r²SCAN predicts that zinc tin nitride (R3m, #160) (-1% equibiaxial strain in (0001)) has a strain normal to the (0001) plane of 0.624 %.

GGA-PBEsol gives Ba2LaTaO6 (R-3, #148) (-1% equibiaxial strain in (0001)) a strain normal to the (0001) plane of 1.130 %.

PBE+D3(BJ) predicts that TaMoS4 (P-6m2, #187) (-1.5% equibiaxial strain in (0001)) has a strain normal to the (0001) plane of 0.388 %.

GGA-PBEsol gives IrCu (P-6m2, #187) (+0.75% equibiaxial strain in (0001)) a strain normal to the (0001) plane of -0.588 %.

r²SCAN predicts that ZrTiNb2N4 (R3m) (-2% biaxial strain in the (0001) plane) has a strain normal to the (0001) plane of 2.004 %.

GGA-PBEsol predicts that In3GaN4 (P3m1, #156) (-0.5% equibiaxial strain in (0001)) has a strain normal to the (0001) plane of 0.346 %.

GGA-PBEsol predicts that α-chromium(III) oxide (-3% equibiaxial strain in (0001)) has a strain normal to the (0001) plane of 3.239 %.

GGA-PBEsol gives LaGa2 (P6/mmm, #191) (+0.75% equibiaxial strain in (0001)) a strain normal to the (0001) plane of -0.583 %.

GGA-PBEsol predicts that Sn7Si9 (R3m) (-4.5% biaxial strain in the (0001) plane) has a strain normal to the (0001) plane of 3.002 %.

GGA-PBE predicts that alpha-aluminum oxide (-1.2% equibiaxial strain in (0001)) has a strain normal to the (0001) plane of 0.576 %.

r2SCAN+D3(BJ) gives MoReS2Se2 (P-6m2, #187) (-0.5% equibiaxial strain in (0001)) a strain normal to the (0001) plane of 0.399 %.

DFT-LDA predicts that Ti2Nb3N5 (P-6m2, #187) (+1.6% equibiaxial strain in (0001)) has a strain normal to the (0001) plane of -0.498 %.